| compound | symmetry | method | SOC-included HSE06 gap of the input bands [eV] |
|---|---|---|---|
| Zn2CdMg2Te5 | I-4m2, #119 | r2SCAN's bands fitted to HSE06's (with spin-orbit coupling) | 2.03 |